Computed values

With HSE06 hybrid DFT, we obtain for Li2CoN (P4/mmm) a theoretical band gap of 1.45 eV.
Calculations on gadolinium indate (P63cm) with HSE06 hybrid DFT yield a theoretical band gap of 3.44 eV.
Calculations on La3Dy3Cu2Si2S14 (P3) with HSE06 hybrid DFT (remark: 4f levels left out) yield a theoretical band gap of 2.65 eV.
Calculations on Ge3MoTe3O2F16 (P1) with HSE06 hybrid DFT yield a theoretical band gap of 2.70 eV.
Calculations on AgCuAl2O4 (P-6m2) with HSE06 hybrid DFT yield a theoretical band gap of 2.44 eV.
Calculations on NaBa7Bi3Te3 (R3) with r2SCAN+rVV10 yield a theoretical band gap of 1.22 eV.
Calculations on MgZnGe2AsP3 (P1) with DD-r2SCANH with spin-orbit coupling yield a theoretical band gap of 1.83 eV.
Calculations on Mg6Zn7GaTe7Se7 (R3) with HSEsol yield a theoretical band gap of 1.40 eV.
Calculations on PbZn2O4 (P4122) with HSE06 hybrid DFT yield a theoretical band gap of 1.94 eV.
Calculations on BaCaBe4N4 (P4/nbm) with HSE06 hybrid DFT yield a theoretical band gap of 2.70 eV.
Calculations on La3CuS5 (Pnma) with HSE06 hybrid DFT yield a theoretical band gap of 1.84 eV.
Calculations on chalcopyrite silver aluminium sulfide with DD-RSH-CAM with spin-orbit coupling yield a theoretical band gap of 3.87 eV. When AgAlS2 (I-42d) is measured, the band gap is 3.13 eV (chalcopyrite).
Calculations on Ba2Sr4AlSiO9F (I-4) with HSE06 hybrid DFT yield a theoretical band gap of 6.26 eV.
Calculations on LaYSe3 (Fddd) with r2SCAN+rVV10 yield a theoretical band gap of 1.71 eV.
With G0W0 with spin-orbit coupling, we obtain for Rb4InHf3SbO12 (P3m1) a theoretical band gap of 5.41 eV.
With r2SCAN+rVV10, we obtain for BaScSbS (P4/nmm) a theoretical band gap of 0.00 eV.